Relaxed structures from a DFT study of gaseous Y(allyl)3; name: tris(allyl)yttrium

They can include metastable forms and fragments. An ion may have rearranged or come apart. Learned potentials proposed many of the starting structures.

The neutral form of Y(allyl)3 (9 C, 15 H and 1 Y atoms, singlet), relaxed in ωB97X-D3(BJ):
25
pbc="F F F"
Y 0.252 0.14 -0.118
C 1.435 -1.356 -1.714
C 0.353 -2.164 -1.306
C -0.978 -1.771 -1.323
H 2.456 -1.744 -1.662
H 1.253 -0.622 -2.517
H 0.598 -3.059 -0.718
H -1.764 -2.409 -0.913
H -1.302 -1 -2.038
C -0.377 2.221 -1.326
C -1.631 1.747 -0.89
C -1.932 1.39 0.418
H 0.229 2.804 -0.61
H -0.224 2.475 -2.378
H -2.332 1.414 -1.668
H -2.895 0.946 0.678
H -1.37 1.852 1.244
C 0.264 -1.097 2.137
C 0.802 0.151 2.417
C 1.847 0.758 1.689
H -0.603 -1.477 2.681
H 0.885 -1.849 1.626
H 0.222 0.803 3.085
H 2.603 0.098 1.23
H 2.208 1.749 1.974

The cation of Y(allyl)3 (9 C, 15 H and 1 Y atoms, charge +1, doublet), relaxed in ωB97X-D3(BJ):
25
pbc="F F F"
Y -0.275 -0.053 -0.07
C 0.597 -0.742 -2.252
C 0.723 -1.916 -1.503
C -0.308 -2.428 -0.699
H 1.44 -0.332 -2.811
H -0.4 -0.487 -2.653
H 1.738 -2.305 -1.337
H -0.155 -3.337 -0.112
H -1.349 -2.275 -1.044
C -0.064 2.403 -0.587
C -1.276 2.034 -1.153
C -2.248 1.268 -0.466
H -0.018 2.558 0.506
H 0.704 2.919 -1.168
H -1.368 2.108 -2.245
H -3.179 0.989 -0.968
H -2.359 1.462 0.618
C -0.147 -0.549 2.672
C 0.995 0.221 2.439
C 2.057 -0.201 1.639
H -0.953 -0.195 3.322
H -0.216 -1.58 2.29
H 1.044 1.225 2.879
H 2.088 -1.224 1.239
H 2.928 0.438 1.464

The anion of Y(allyl)3 (9 C, 15 H and 1 Y atoms, charge -1, doublet), relaxed in ωB97X-D3(BJ):
25
pbc="F F F"
Y -0.041 0.068 -0.023
C 1.515 -0.962 -1.74
C 0.767 -2.014 -1.15
C -0.648 -2.1 -1.194
H 2.605 -0.947 -1.638
H 1.128 -0.492 -2.658
H 1.287 -2.652 -0.421
H -1.158 -2.925 -0.687
H -1.173 -1.702 -2.077
C -2.284 1.319 -0.58
C -1.307 2.305 -0.391
C -0.107 2.467 -1.095
H -2.368 0.806 -1.548
H -3.166 1.276 0.065
H -1.387 2.877 0.549
H 0.596 3.26 -0.825
H -0.002 2.053 -2.107
C 1.694 0.383 1.821
C 0.937 -0.749 2.191
C -0.464 -0.744 2.358
H 2.772 0.3 1.657
H 1.333 1.383 2.108
H 1.428 -1.728 2.11
H -0.959 0.186 2.679
H -0.998 -1.668 2.595

The neutral form of Y(allyl)2 (6 C, 10 H and 1 Y atoms, doublet), relaxed in ωB97X-D3(BJ):
17
pbc="F F F"
Y 0.232 -0.761 0.676
C -2.316 -0.45 0.703
C -1.786 0.532 1.535
C -0.772 1.444 1.168
H -2.314 -0.305 -0.387
H -3.036 -1.178 1.086
H -1.975 0.417 2.613
H -0.736 1.793 0.125
H -0.401 2.162 1.905
C 2.434 0.06 -0.355
C 1.879 -0.836 -1.264
C 0.564 -0.763 -1.773
H 2.071 1.098 -0.319
H 3.429 -0.112 0.062
H 2.399 -1.799 -1.385
H 0.118 0.231 -1.927
H 0.209 -1.535 -2.463

The cation of Y(allyl)2 (6 C, 10 H and 1 Y atoms, charge +1, singlet), relaxed in ωB97X-D3(BJ):
17
pbc="F F F"
Y 0.014 0.376 -0.192
C -0.932 1.65 1.692
C 0.37 1.382 2.127
C 0.965 0.11 2.007
H -1.345 2.661 1.74
H -1.682 0.839 1.771
H 1.031 2.24 2.316
H 0.306 -0.77 2.147
H 2 -0.049 2.322
C 0.778 -0.29 -2.457
C -0.434 -0.968 -2.315
C -0.777 -1.681 -1.147
H 0.987 0.313 -3.345
H 1.673 -0.712 -1.96
H -1.243 -0.715 -3.015
H 0.041 -2.218 -0.627
H -1.754 -2.167 -1.064

The anion of Y(allyl)2 (6 C, 10 H and 1 Y atoms, charge -1, singlet), relaxed in ωB97X-D3(BJ):
17
pbc="F F F"
Y 0.249 -0.805 0.714
C -2.314 -0.389 0.606
C -1.73 0.494 1.524
C -0.737 1.462 1.248
H -2.39 -0.124 -0.456
H -3.008 -1.159 0.956
H -1.845 0.223 2.586
H -0.696 1.929 0.253
H -0.339 2.073 2.063
C 2.384 0.165 -0.407
C 1.836 -0.837 -1.219
C 0.546 -0.842 -1.797
H 2.056 1.207 -0.505
H 3.362 0.015 0.059
H 2.338 -1.818 -1.172
H 0.065 0.11 -2.063
H 0.224 -1.704 -2.39
